DFT results

[r²SCAN] Cu₂Ni₅Mo (I4/mmm, #139): theoretical density = 9.52 g/cm^3, energy above the lowest-energy combination of other phases = 36 meV per atom, atomization energy per atom = 4.58 eV/atom, density of states at the Fermi level = 0.95 per eV per atom
[r²SCAN] NiCo₄Mn₂SiB₂ (P4/mbm, #127): theoretical density = 7.59 g/cm^3, energy above the lowest-energy combination of other phases = 7 meV per atom, atomization energy per atom = 5.06 eV/atom, density of states at the Fermi level = 0.25 per eV per atom
[r²SCAN+rVV10] Cu₂TlTe₂ (I4/mmm, #139): theoretical density = 8.03 g/cm^3, energy above the lowest-energy combination of other phases = -26 meV per atom, atomization energy per atom = 3.31 eV/atom, density of states at the Fermi level = 0.33 per eV per atom
[r²SCAN] NbBi₆O₁₂ (R3̄, #148): theoretical density = 8.78 g/cm^3, energy above the lowest-energy combination of other phases = 47 meV per atom, atomization energy per atom = 4.39 eV/atom, density of states at the Fermi level = 0.50 per eV per atom
[r²SCAN] HfCs₂Te₃O₁₂ (R3̄m, #166): theoretical density = 6.13 g/cm^3, energy above the lowest-energy combination of other phases = -105 meV per atom, atomization energy per atom = 4.50 eV/atom
[r²SCAN] Ga₂Mg₅ (Ibam, #72): theoretical density = 3.07 g/cm^3, energy above the lowest-energy combination of other phases = -10 meV per atom, atomization energy per atom = 2.18 eV/atom, density of states at the Fermi level = 0.35 per eV per atom
[GGA-PBEsol] γ-TiAl (P4/mmm): theoretical density = 3.94 g/cm^3, energy above the lowest-energy combination of other phases = -23 meV per atom, density of states at the Fermi level = 0.90 per eV per atom; vs experiment: TiAl (γ, L1_0, P4/mmm): density 3.837 g/cm³
[r²SCAN] ordered AgIn₀.₅Ga₀.₅O₂ (P2/m, #10): theoretical density = 7.23 g/cm^3, energy above the lowest-energy combination of other phases = 27 meV per atom, atomization energy per atom = 4.08 eV/atom
[r²SCAN] Nb2Mn3Ni (P63/mmc): theoretical density = 7.96 g/cm^3, energy above the lowest-energy combination of other phases = 22 meV per atom, atomization energy per atom = 4.63 eV/atom, density of states at the Fermi level = 0.95 per eV per atom
[r²SCAN+rVV10] InHgAsSe (R3m, #160): theoretical density = 6.83 g/cm^3, energy above the lowest-energy combination of other phases = 24 meV per atom, atomization energy per atom = 2.61 eV/atom, density of states at the Fermi level = 0.00 per eV per atom
[r²SCAN] Sn₃Y₁₀Sb₃ (P6̄2m, #189): theoretical density = 5.94 g/cm^3, energy above the lowest-energy combination of other phases = -2 meV per atom, atomization energy per atom = 4.65 eV/atom, density of states at the Fermi level = 0.64 per eV per atom
[r²SCAN+rVV10] Rb3Y(BO3)2 (P-3m1): theoretical density = 4.08 g/cm^3, energy above the lowest-energy combination of other phases = -18 meV per atom, atomization energy per atom = 5.75 eV/atom
[r²SCAN] inverse spinel SnZn₂O₄ (Imma, #74): theoretical density = 6.42 g/cm^3, energy above the lowest-energy combination of other phases = 19 meV per atom, atomization energy per atom = 4.23 eV/atom; vs experiment: SnZn2O4 (spinel, Fd-3m): density 6.393 g/cm³ (X-ray density)
[r²SCAN+rVV10] La3SnTe2 (C2/c): theoretical density = 6.34 g/cm^3, energy above the lowest-energy combination of other phases = -13 meV per atom, atomization energy per atom = 5.13 eV/atom, density of states at the Fermi level = 0.37 per eV per atom
[r²SCAN] MgTe (F4̄3m, #216): theoretical density = 3.73 g/cm^3, energy above the lowest-energy combination of other phases = -525 meV per atom, atomization energy per atom = 3.05 eV/atom; vs experiment: MgTe (phase not stated): cohesive energy 571 kJ/mol (heats of formation); MgTe (wurtzite, P63mc): density 3.86 g/cm³ (calculated density)
[r²SCAN] SnGa₄Sb₂Se (I4̄, #82): theoretical density = 5.35 g/cm^3, energy above the lowest-energy combination of other phases = 56 meV per atom, atomization energy per atom = 3.01 eV/atom